Computed values

At the DFT (r2SCAN) level, LiBaF3 (space group Pm-3m) shows an E_ST (hole) of 1.53 eV, a self-trapped hole level depth of 4.23 eV and an activation energy for hole hopping of 0.25 eV.
At the r2SCAN+rVV10 level, SnTe (tin monotelluride) (space group Ama2) (elements: metals) (remark: another defect is cheaper) shows a lowest E_f (antisite pair) of 2.00 eV.
At the DFT (r2SCAN) level, Zr9Li2C6O6 (space group C2/m) shows an incompressibility of 129 GPa.
According to r2SCAN+rVV10, Ag4Tl5LiS10 (space group Pc) has a net spin moment of 0.00 μB/atom.
At the DFT (r2SCAN) level, Ta2MgN4 (space group R-3) shows an E_form of -1.21 eV/atom.
At the r2SCAN+rVV10 level, the (0001) surface of MgH2 (space group P-3m1) shows an E_surf of 0.09 J/m2.
According to DFT (PBEsol), ZnLi2F4 (space group Fd-3m) has a mass density of 3.61 g/cm³ and an energy above the convex hull of competing phases of 14 meV atom⁻¹.
According to r2SCAN, against HSE06's band edges, the H interstitial (H_i) in AlAuTe2 (space group I-42d) has a position of the defect's donor level below E_CBM of 0.65 eV, an acceptor energy level E_A measured from the top of the valence band of 0.48 eV, a depth of the defect's deepest level from the nearer band edge of 0.48 eV and a formation energy of H_i⁺ at the VBM of 1.21 eV.
At the r2SCAN+rVV10 level, InZn12Cs7Se16 (space group P1) shows a mass density of 5.13 g/cm³, an energy above the convex hull of competing phases of 35 meV atom⁻¹ and a cohesive energy of the solid of 3.01 eV/atom.
According to DFT (r2SCAN), AuPt5 (space group Pmmn) has an incompressibility of 237 GPa.
According to r2SCAN+rVV10, SnBe2SiAs4 (space group Pc) has a shear modulus of 53 GPa and a Young's modulus E of 130 GPa.
At the DFT (r2SCAN) level, Ni4ZrSc2Si4 (space group Immm) shows an E_form of -0.88 eV/atom.
According to DFT (r2SCAN), Al2Co3Ti (space group P-3m1) has a highest magnetic moment on any atom of 0.62 μ_B, a saturation magnetic polarisation J_s of 0.17 T and a magnitude of the spin polarisation P at the Fermi energy of 90 %.
According to DFT (r2SCAN), Ni5Co24 (space group I-43m) has a mass density of 9.00 g/cm³, an energy above the convex hull of competing phases of 74 meV atom⁻¹, a cohesive energy of the solid of 4.65 eV/atom and a density of states at the Fermi level of 0.97 per eV per atom.
According to DFT (r2SCAN), TiNbO7P (space group P2_1) has an electron self-trapping energy of 0.17 eV and a self-trapped electron level depth of 1.07 eV.
According to r2SCAN+U+rVV10, the MnH4P2O5 (20-1) surface (space group Cc) has an E_surf of 0.26 J/m2.